Calculated properties

We ran r²SCAN on HSE06 geometries on the complex formed by a Cl dopant on a C site and a B dopant on a Si site in 4H-SiC (4H polytype, charge +1, spin 1/2, on the hexagonal site of C and the quasi-cubic site of Si, about C1 symmetry, nucleus: Si with 4 C at 1.87 to 1.90 Å, 3.14 Å from the atom with the most spin) (remark: rough, as it's sensitive to the k-mesh; the isotropic part lacks core polarization) and found that its isotropic hyperfine interaction with the ²⁹Si nucleus is -24.6 MHz and its b(²⁹Si) (A∥ = a + 2b) is -1.32 MHz.

When the complex formed by a substitutional Se impurity and a substitutional Bi impurity in diamond cubic Si (space group Fd-3m) (charge 0, spin 1/2, about C3v symmetry, nucleus: Si with 4 Si at 2.35 to 2.36 Å, 3.85 Å from the atom with the most spin, mean of 3 alike) is calculated with DD-PBE0 on HSE06 geometries (remark: probably depends on the cell's size; the isotropic part lacks core polarization), the isotropic hyperfine interaction with the ²⁹Si nucleus is -11.7 MHz and the b(²⁹Si) (A∥ = a + 2b) is -0.73 MHz.